Computed values

HSE06-D3(BJ)//r2SCAN+rVV10 with a CCSD(T) cluster correction run on α-cristobalite SiO2(101) with 4.9 single silanols per nm², etch step (*O)3Si(SH) + HF(g) → (*O)3SiF + H2S(g) (HF replacing SH), 1.63 nm² cell (remark: not checked against measurements) finished: reactant adsorption energy (negative if bound) = -0.41 eV, energy of reaction for infinitely separated reactants and products = -0.74 eV, energy of reaction from infinitely separated reactants to surface-bound products prior to desorption = -1.03 eV, E_des of the gaseous product = 0.29 eV
LAK on r2SCAN geometries run on amorphous In-Zn oxide (In:Zn = 1:5), Zn atom (bonded to 4 O; 3.99 Å from the defect) (the higher in coupling of 2 such) at interstitial H (charge -1; as H on metal; nearest metals Zn at 1.6 Å, Zn at 1.7 Å, Zn at 2.7 Å, Zn at 2.7 Å and Zn at 2.8 Å) (remark: such values missed their lab check; a learned potential made the glass; usually not the lowest form at this charge) finished: ⁶⁷Zn NMR quadrupolar coupling parameter C_Q = 23.9 MHz
r2SCAN-D4/SMD//B3LYP-D4 run on aqueous cleavage of the Si-O bond of C8H24O4Si4 (SMILES C[Si]1(C)O[Si](C)(C)O[Si:1](C)(C)[O:2][Si](C)(C)O1, between its mapped atoms) by OH⁻, 3 further explicit waters, etchant at 1 mol/L, associative path (remark: this method missed its lab check; the change with temperature is unreliable) finished: log10 of the Eyring rate constant per bond (s⁻¹) at 80 °C and 1 M etchant = -1.8
r2SCAN+rVV10 run on La substituting for Hf paired with an O vacancy at the 180° domain wall on (100) in polar orthorhombic (Pca2₁) Hf₀.₅Zr₀.₅O₂, with the tetragonal pattern reversed and the polar layers in register, cations ordered in planes that alternate along c, charge +1, defect at (0, 0, 0) and (-0.25, -0.25, 0.25) of the non-polar parent's cell, 3-fold O site, one defect per 51 Å² of wall finished: shortest La bond length at the most stable site at the domain wall = 2.24 Å, q_Bader(La) at the most stable domain-wall site = 2.12 e, shortest lanthanum bond in the energetically preferred domain = 2.26 Å, Bader charge on La in the energetically favored domain = 2.11 e
B2GP-PLYP-D3(BJ)//ωB97X-D3(BJ) run on the gas-phase dissociation MoF5Cl → MoF4Cl + F (remark: not checked against measurements) finished: bond cleavage energy at 0 K = 3.49 eV
PBEsol ΔSCF on r2SCAN geometries run on 4H-SiC, defect pair of H in an interstitial position and the C vacancy, 4H polytype, charge +3, on the C site with 4 Si at 1.89 Å, atom: Si with 3 C at 1.82 Å, 2.2 Å from the defect (remark: such values missed their lab check; the frozen core may make Si's shifts 10 to 20% too large) finished: Si 2p BE shift referenced to the same crystallographic site in the pristine host = 1.59 eV, Si 2p binding energy minus its site-averaged value in the defect-free lattice = 1.61 eV
rev-vdW-DF2 run on adsorbed Al(CH₃)₃Br on Al-terminated Al₃Ti(110) finished: d_min(Br–Al), adsorbate Br to surface Al = 2.51 Å, d_Al–Br of the adsorbed species = 2.63 Å, longest Al–C bond in the adsorbed species = 2.03 Å
rev-vdW-DF2 run on atomic Cl on the Si-terminated NiSi2(111) surface, 2.0 Cl atoms/nm², most stable site (remark: this method missed its lab check on pure metals) finished: adsorption energy (Cl taken from gaseous HCl minus ½ H2, negative if exothermic) = -1.29 eV
ωB97M-V//ωB97X-D3(BJ) run on gaseous IrO2F2, name: difluorodioxoiridium (remark: not checked against measurements; the double hybrid and the other functionals disagree; spin-contaminated) finished: anion vertical electron detachment energy (VEDE) = 5.31 eV
LAK on r2SCAN geometries run on a-InGaZnO₄ at a low density of 4.75 g/cm³, O atom (bonded to 2 In and 1 Ga at 1.91 to 2.12 Å), defect-free, quenched sample 4 (remark: such values missed their lab check; a learned potential made the glass) finished: NQCC C_Q for ¹⁷O = 5.44 MHz
r2SCAN+rVV10 run on free-standing h-BN monolayer with one CO molecule on it and a four-atom pore (one N and its three neighbours removed) whose 6 edge atoms are replaced by O, at the transition state for passing through finished: O-C bond length in the molecule = 1.132 Å, aperture expansion (mean in-plane nearest-neighbor displacement away from the guest) = 0.03 Å, displacement of the most displaced sheet atom = 0.11 Å, strain energy of the sheet = 0.05 eV, M_tot (spin) = 0.00 Bohr magnetons
rev-vdW-DF2 run on PH₃(ads) → PH₂(ads) + H(ads) on Ni-terminated δ-Ni₂Si(100) (axes b < a < c) (remark: this method missed its lab check) finished: reaction barrier measured from the adsorbed reactant = 0.12 eV, transition-state energy relative to the gas-phase reactant = -1.41 eV